Computed values

Calculations on the cleavage of adsorbed RuO<sub>4</sub> to adsorbed RuO<sub>3</sub> plus adsorbed O on Ru/Si-terminated CsCl-type RuSi(110) precovered to 16.5 Ru per nm² (surface cell area 0.97 nm²) with harmonic transition-state theory on r²SCAN+rVV10//rev-vdW-DF2 (remark: the same calculation in rev-vdW-DF2 missed its lab check on clean surfaces' barriers; the surface itself rearranges; the program warned about an electronic state; may be too fast, as any rise to the separated fragments isn't counted) yield a log10 of the fraction of gas-phase collisions with the surface that lead to reaction at 300 °C of 0.0.

With DFT (r2SCAN), we obtain for an O atom (bonded to 1 Ga and 2 Zn; 3.05 Å from the defect) at an O vacancy (charge +2; the missing O was bonded to 1 Ga and 3 Zn; nearest metals Ga at 2.2 Å, Zn at 2.7 Å, Zn at 2.8 Å, Zn at 2.8 Å and Zn at 3.1 Å) in amorphous Ga-Zn oxide (Ga:Zn = 1:1) (remark: such values missed their lab check; a learned potential made the glass; includes a lasting rearrangement of the glass) a ¹⁷O quadrupole coupling constant (C_Q) of 6.52 MHz and an asymmetry parameter of the nuclear quadrupole interaction of 0.34.

With RPBE//rev-vdW-DF2, we obtain for Ni(acac)2 adsorbed on Ni/Si-terminated NiSi(111) precovered with 5.2 Cl per nm² (1.54 nm² cell, acac: acetylacetonate) (remark: the same calculation in rev-vdW-DF2 missed its lab check on clean surfaces; the layer rearranges into a higher form than its reference, and a lower one may exist; the search may have missed a lower arrangement of the layer) an adsorption energy ΔE<sub>ads</sub> (exothermic negative) of 1.68 eV and a ΔE<sub>ads</sub> relative to the clean surface (positive = weaker adsorption) of 1.69 eV.

With detailed balance with unit sticking on RPBE//rev-vdW-DF2, we obtain for Al(N(CH3)2)Cl2 adsorbed on Al/Cu-terminated θ-CuAl2(101) (remark: the same calculation in rev-vdW-DF2 missed its lab check on binding energies) a log10 of the desorption rate constant in s⁻¹ at 200 °C of 8.4, a log10 of the desorption rate constant in s⁻¹ at 300 °C of 10.0 and a log10 of the desorption rate constant in s⁻¹ at 400 °C of 11.1.

With DFT (PBEsol), we obtain for As on N's site in wurtzite InN [P63mc] (neutral) (remark: the host's gap nearly or wholly closes in this functional) an on-site spring constant k<sub>min</sub> of arsenic in the most compliant direction of 13.8 eV/Å², a middle eigenvalue of the on-site force-constant matrix of As of 13.8 eV/Å² and an on-site spring constant k<sub>max</sub> of arsenic in the direction of greatest stiffness of 13.9 eV/Å².

With BEEF-vdW on rescaled rev-vdW-DF2 geometries, we obtain for outward diffusion of Cl at the Si-terminated IrSi(011) surface (axes b < a < c, 1.3 Cl atoms/nm², from its most stable site up to 2.15 Å deep to that on the surface) (remark: not checked against measurements; a host atom moved far off its site; metastable, as a structure with a displaced host atom lies over 1 eV lower; a whole plane shifted sideways, so it may depend on the slab's size; a lower minimum on the inner side makes the barrier from there higher; the saddle leads to a state with a displaced host atom; not the effective barrier, as the route passes a lower minimum that would trap the atom) an E<sub>TS</sub> − E<sub>IS</sub> without zero-point energy of 0.40 eV.

With r²SCAN+rVV10//rev-vdW-DF2, we obtain for CHCCHCO adsorbed on Al/Ru-terminated RuAl(110) (remark: the same calculation in rev-vdW-DF2 missed its lab check; the slab's lower magnetic state isn't used) an adsorption energy ΔE<sub>ads</sub> (exothermic negative) of -4.78 eV and a formation energy w.r.t. CH<sub>4</sub>(g) + H<sub>2</sub>O(g) + H<sub>2</sub>(g) of 4.71 eV.

Calculations on the B-O bond of B(OH)F-OSi(OH)<sub>3</sub> (model cluster of borosilicate glass) cleaved in water by HF with added HCl (3 additional explicit water molecules, 1 M preassociated etchant, associative pathway) with LC-ωPBE-D3(BJ)/SMD//B3LYP-D4 (remark: this method missed its lab check; the change with temperature is unreliable; rough, as its top isn't a saddle) yield a log10(k<sub>Eyring</sub>/s⁻¹) per bond at 80 °C with 1 mol/L pre-associated etchant of 6.0.

With HSE06-D3(BJ)//r²SCAN+rVV10, we obtain for the reaction C2H2(g) → C2H2* (addition to dangling bonds; one C atom bonds to each site) at the two atoms of one dimer (bare Si and bare Si) on 2×1-reconstructed Si(001) with all other surface sites terminated by Cl (2.36 nm² supercell) (remark: its k-points omit Γ, so the gap may be too wide) a computed energy gap of the unreacted thin slab including surface states of 1.56 eV, an E<sub>HOMO</sub> − E<sub>vac</sub> of the slab before the reaction step of -6.32 eV, a vacuum-aligned lowest empty level of the slab before the surface reaction of -4.76 eV, a computed gap between the highest occupied and lowest unoccupied levels of the thin slab at the transition state (surface states included) of 1.83 eV and a computed thin-slab band gap including surface states with the products adsorbed of 2.30 eV.

With HSE06//r²SCAN+rVV10, we obtain for a single V adatom on 4H-SiC(0001), with one H on each top Si atom (remark: the same calculation in r2SCAN+rVV10 missed its lab check on barriers) an E<sub>a</sub> for hopping along the fast-diffusion direction of 0.115 eV.

With DFT (r2SCAN), we obtain for an O atom (bonded to 1 Ga and 3 Zn; 3.27 Å from the defect) at an O vacancy holding two H (charge +2; as one H on metal and a hydroxyl; the missing O was bonded to 4 Zn; nearest metals Zn at 1.8 Å, Zn at 2.1 Å, Zn at 2.7 Å, Zn at 2.9 Å and Ga at 3.5 Å) in amorphous In-Ga-Zn-O (In:Ga:Zn = 1:3:6) (remark: such values missed their lab check; a learned potential made the glass) a ¹⁷O quadrupole coupling constant (C_Q) of 1.61 MHz and an asymmetry parameter of the nuclear quadrupole interaction of 0.40.

Calculations on Ru [Fm-3m] (in compression along [110], other stresses relaxed) with DFT (r2SCAN) yield a true compressive stress at 0.8% compression of 4.20 GPa, a true compressive stress at 2% compression of 11.1 GPa, a true compressive stress at 4% compression of 23.8 GPa and a true compressive stress at 6% compression of 39.1 GPa.

With RPBE//rev-vdW-DF2, we obtain for the reaction Ti(N(CH3)2)3(Cp)* → Ti(N(CH3)2)2(Cp)* + N(CH3)2* on Si-terminated C54-TiSi2(111) precovered with 13.2 H per nm² (1.82 nm² cell) (remark: the surface itself rearranges; counts from the reactant's rearranged layer; the top may be too high, as its layer is in a higher form than the reactant's; the search may have missed a lower arrangement of the layer; may include a further rebuilding of the surface; it binds differently on the clean surface) a change in transition-state energy from the clean surface, with both energies relative to the gas of 0.80 eV.

With PBEsol + defect scattering theory, we obtain for Co on Ni's site near Ni on Si's site in NiSi<sub>2</sub> [No. 225] (remark: not checked against measurements; the real crystal may never be dilute in its defects; probably only metastable against splitting into two defects) a residual resistivity per atomic percent in the dilute limit of 15.9 μΩ cm per at.%.

Calculations on the reaction SiH2I2* → SiHI2* + H* on Si-terminated tetragonal MoSi2(112) precovered with 9.7 CO per nm² (1.24 nm² cell) with harmonic transition-state theory on r²SCAN+rVV10//rev-vdW-DF2 (remark: the same calculation in rev-vdW-DF2 missed its lab check on clean surfaces' barriers; the surface itself rearranges; the layer rearranges into a lower form than its reference; an adsorbed state may be short-lived; the layer has a lower arrangement that the search missed; counts from the reactant's rearranged layer; the top may be too high, as its layer is in a higher form than the reactant's; may include a further rebuilding of the surface) yield a log10 of the forward rate constant in s⁻¹ at 200 °C of -28.0, a log10 of the forward rate constant in s⁻¹ at 300 °C of -20.8 and a log10 of the forward rate constant in s⁻¹ at 400 °C of -15.7.

With r²SCAN+rVV10, we obtain for a single Au adatom on Pt(111) under 1.5% of biaxial compression (remark: the program warned about an electronic state) a distance to the closest Pt atom at the transition state for the easiest surface hop of 2.60 Å, a height h at the TS of the most favorable hop, above the top atom of the clean surface of 2.12 Å, a Bader partial charge at the lowest-barrier hop's transition state of 0.04 e and a magnitude of the adatom's Hirshfeld spin moment at the transition state of the lowest-barrier hop of 0.00 μ_B.

Calculations on hydrolysis of the Ta–O bond in the Ta<sub>2</sub>O<sub>5</sub> cluster model TaO(OH)<sub>2</sub>-OTaO(OH)<sub>2</sub> by H2O in aqueous solution (no further explicit solvent waters, etchant at 1 M, hydrolysis pathway) with ωB97M-V/SMD//B3LYP-D4 (remark: this method missed its lab check; includes the metal's uptake of water; the metal may hold too few waters; forms with a further bridge, which can be much lower, were left out) yield a ΔG of the reactant complex vs. separated reactants (25 °C) of -13.5 kJ/mol, a Gibbs free energy of activation for Ta–O bond cleavage at 25 °C relative to the separated reactants of 33.8 kJ/mol and a ΔG(separated reactants → product complex) at 25 °C of 18.4 kJ/mol.

With r²SCAN+rVV10, we obtain for a top Zr atom (originally bonded to 6 F; already out on the surface, 6.4 Å from its lattice site) carrying 3 Br (the surface has 3 F fewer) on surface-fluorinated monoclinic ZrO<sub>2</sub>(-111) (F coverage: 18.0 atoms/nm²) (reconstructed surface, 1.33 nm² cell) (remark: the surface has many rebuilt forms, and lower ones may exist; the surface is metastable, as it has a lower form) a Bader charge on Zr of 2.44 e, an overall QTAIM (Bader) charge of the ligands of -1.63 e, a Δz(Zr), outward positive of 0.02 Å, a shortest zirconium–surface bond length of 2.20 Å and a remaining surface coordination of the Zr atom, ligands excluded of 3.

Calculations on the reaction H<sub>2</sub>* → 2 H* on Cl-precovered (8.5 nm⁻²), Co/Si-terminated CoSi(100) (surface cell area 1.17 nm²) with harmonic transition-state theory on RPBE//rev-vdW-DF2 (remark: the surface itself rearranges) yield a log10 of the reverse reaction rate per site in s⁻¹ at unit coverages and 300 °C of 10.4.

Calculations on a freestanding 1.17 nm (110) film of Nb [No. 229] (5 atomic planes, ordered array of 6.4 N adatoms per nm² on the upper surface) with PBEsol on rescaled r²SCAN geometries (remark: this method missed its lab check on elements' work functions) yield a mean work function φ (upper and lower surfaces) of 4.61 eV.

Calculations on interstitial O near the interface of orthorhombic Hf0.5Zr0.5O2(100) on amorphous SiO2 (0.4 Å into the orthorhombic Hf0.5Zr0.5O2 from interface 2, bonded to 1 Hf + 1 Si + 1 Zr at charge +2, bonded to 1 Hf + 1 Si + 1 Zr at charge -2) with hybrid DFT (HSE06) (remark: one site in one model; the defect moves or rebonds away from this site) yield a net spin moment of the cell at charge 0 of 0.00 μ_B, a d<sub>min</sub> of the O atom (bond to Si, q = 0) of 1.674 Å and a q<sub>IAO</sub>(O), charge state 0 of -0.84 e.

Calculations on B on C's site next to Ge on C's site in C [Fd-3m] (charge 0, spin 1/2, about C3v symmetry, nucleus: Ge with 3 C at 1.78 Å and 1 B at 1.86 Å, part of the defect, 1.86 Å from the atom with the most spin) with hybrid DFT (HSE06) yield an e²qQ/h of ⁷³Ge of -51.3 MHz, a nuclear quadrupole coupling asymmetry η of 0.00, an integrated spin magnetization in the atom's Voronoi volume of 0.189 electrons, an atomic s spin population ρ<sub>s</sub> (PAW sphere) of 0.020 electrons, a site-projected net spin of p character (PAW sphere) of 0.210 electrons and a d-orbital spin population in the atom's PAW sphere of 0.013 electrons.

With HSE06-D3(BJ) on r²SCAN+rVV10 geometries, we obtain for monolayer boron phosphide on a polar monolayer of CuInP2Se6 (2×2 on 1×1 cells, the polar layer strained to fit, as the polar layer's dipole switches from away from boron phosphide to toward it) (remark: not checked against measurements; probably too large, from the D3 term) an area-normalized energy change of -2.74 meV Å⁻².

With DFT (r2SCAN), we obtain for Co in an interstitial position in SnZn<sub>2</sub>O<sub>4</sub> [No. 91] (remark: the guest may have taken a host atom's site) a net atomic charge of Co from Bader analysis, defect charge state +4 of 1.66 e, a net atomic charge of Co from Bader analysis, defect charge state +3 of 1.48 e and a net atomic charge of Co from Bader analysis, defect charge state +2 of 1.35 e.

With r²SCAN+rVV10, we obtain for F-adsorbed Ag(100) (θ = 3.0 F/nm², initially adsorbate-free surface) (1.33 nm² surface cell) a Q<sub>Bader</sub> (mean, before modification) of surface Ag that ends up bonded to 1 added F of -0.02 e, a mean Bader charge of surface Ag bonded to 1 added F, after modification of 0.17 e, a mean d(Ag–Ag) of intact back bonds, pre-modification, surface Ag receiving 1 added F of 2.870 Å and a mean interatomic distance along intact Ag–Ag back bonds in the modified surface, for surface Ag binding 1 added F of 2.880 Å.

Calculations on the surface reaction CHCHCHCC_ads → CHCHCC_ads + CH_ads on Ni<sub>2</sub>Al<sub>3</sub>(10-11), Al termination with harmonic transition-state theory on RPBE//rev-vdW-DF2 yield a log10 of the forward rate constant in s⁻¹ at 200 °C of -3.7, a log10 of the forward rate constant in s⁻¹ at 300 °C of -0.8, a log10 of the forward rate constant in s⁻¹ at 400 °C of 1.3 and a log10 of the reverse reaction rate per site in s⁻¹ at unit coverages and 300 °C of -6.6.

With binary-encounter-Bethe (BEB) theory on G0W0 levels//ωB97X-D3(BJ), we obtain for gaseous Zr(NMe2)(OH)2 (name: (dimethylamido)dihydroxozirconium) (remark: not checked against measurements) a peak electron-impact TICS of 18.6 Å² and a position of the maximum in the electron ionisation cross-section of 74 eV.

Calculations on an H on metal at an O vacancy holding two H (charge 0) in amorphous In-Ga-Zn-O (In:Ga:Zn = 1:1:2) with LAK on r²SCAN geometries (remark: such values missed their lab check, which had only other elements; a learned potential made the glass; some sites include a lasting rearrangement of the glass) yield a ²H C_Q magnitude (mean of 16 sites) of 0.067 MHz, a minimum magnitude of the ²H quadrupolar coupling constant C_Q over 16 sites of 0.053 MHz, a ²H quadrupole coupling e²qQ/h (C_Q), largest magnitude among 16 sites of 0.090 MHz and a ²H NQCC (C_Q) magnitude scatter (1σ, N = 16 sites) of 0.011 MHz.

With optB88-vdW on rev-vdW-DF2 geometries, we obtain for an ordered monolayer of the thiol C10H5F17S (R-SH → RS* + H*, R = 1H,1H,2H,2H-perfluorodecyl, H* on a surface anion) on rutile SnO<sub>2</sub>, clean (110) surface (grafting density 3.11 molecules/nm², 2 per simulation cell) (remark: this kind of calculation missed its lab check; sensitive to the slab's thickness; such changes were mostly too negative) a coating-induced vacuum level shift without band bending of -0.22 eV.

With HSE06 on r²SCAN geometries, we obtain for an O atom (bonded to 4 Zn; 3.23 Å from the defect) at an O vacancy (charge 0; the missing O was bonded to 4 Zn; nearest metals Zn at 1.5 Å, Zn at 1.7 Å, Zn at 2.4 Å, Zn at 2.9 Å and Zn at 3.0 Å) in a-Ga-Zn-O (cation ratio Ga:Zn = 1:5) (remark: such values missed their lab check; a learned potential made the glass; includes a lasting rearrangement of the glass) a ¹⁷O quadrupole coupling constant (C_Q) of -1.98 MHz.

With rev-vdW-DF2, we obtain for the band of the antisymmetric deformation of CH3 bonded to N (mixed with the umbrella of CH3 bonded to N; the higher in wavenumber of 2 such; 16 modes per cell) at the reacting site after the step Ti(NMe2)4 → Ti(NMe2)3* + NMe2* on Ir(111) with no preadsorbed species (cell area 1.0 nm²) (remark: such values missed their lab check in r2SCAN+rVV10; the product may have lower forms) a harmonic band position averaged over modes with intensities as weights of 1429 cm-1.

With DFT (r2SCAN), we obtain for C interstitial at the Al<sub>3</sub>Sc(111)/wurtzite AlN(000-1) CSL interface with N-terminated AlN (one solute per 1.16 nm² of interface, lattice-matched at 4:13 surface cells with a 13.9° twist, mismatch strain of 3.2% and 3.2% taken up by AlN) (remark: this method missed its lab check; an idealized interface, with no sites tried inside the AlN; the conductor would break within itself first; the fracture surfaces are metastable; includes a transfer of charge that parted faces wouldn't have) a Rice-Wang ΔW<sub>sep</sub> per solute, solute retained on the cleaved AlN surface (< 0 embrittling) of -0.71 eV and a change in work of separation per unit area, solute on the AlN fracture surface of -0.10 J m⁻².